DFT results

Within rVV10, MnMgCl2Br2 in C2/m is found to have a ρ_calc of 3.420 g/cm^3, an average distance from each atom to its closest neighbor of 2.599 Å, a cell length a of 12.35 Å, a cell parameter along the b axis of 3.759 Å, a c-axis length of 6.543 Å and a lattice parameter β (conventional cell) of 97.83 degrees.
Within PBEsol, BaCaHf2O6 in P4/mmm is found to have a lowest q = 0 optical phonon frequency ν_opt (minus sign if imaginary) of -148.6 cm-1.